When orthorhombic Ti2Cr2AgCuS8 (Imm2, orthorhombic) is calculated with r²SCAN, the maximum first-shell bond length around silver is 2.415 Å.